DFT results

compound; symmetry; case; theory; remark; result
TaSnO3; C2; -; MACE-MPA-0 (machine-learned potential); -; E_form -2.31 eV atom⁻¹
BaLaS2F; P4/nmm; (100) surface, 8.3 Å film; PBEsol+D3(BJ); -; surface energy σ 1.02 J/m2
Sn2STe; Pmc21; -; PET-MAD-S 1.6 (machine-learned potential); -; E_form -0.35 eV atom⁻¹
Al2BP2As; P3m1; neutral As vacancy, 54-atom cell; HSE06; doubtful; "computed maximum gap around the Fermi energy 0.356 eV; computed energy gap between occupied and unoccupied states 0.356 eV"